DFT results

VGaO$_4$ (space group P3$_1$21, trigonal) | r2SCAN | ΔE$_f$: -2.3 eV per atom